Computed values

With PBE0-D3(BJ), we obtain for the gas-phase reaction Co(CO)2(NO)(PH3) → Co(CO)(NO)(PH3) + CO a Co-C distance to the leaving ligand in the reactant of 1.787 Å, a total Wiberg-Mayer bond order to the leaving ligand of 0.72, a relaxed force constant of the bond that breaks of 248 N/m, a Bader charge on the leaving ligand in the reactant of -0.19 e and an electronic dissociation energy to unrelaxed fragments of 182 kJ/mol.